First-principles data

Compound  Symmetry  Theory  Rigidity modulus [GPa]  Elastic modulus (E) [GPa]  Poisson's ratio  Density ρ [g cm⁻³]  Bulk modulus of elasticity [GPa]  Ranganathan–Ostoja-Starzewski anisotropy index
Sc2VC3  #55  r2SCAN  127  311  0.23  4.29  189  0.12
MgMnSi  #129  r2SCAN  48.2  118  0.22  3.56  70.3  0.03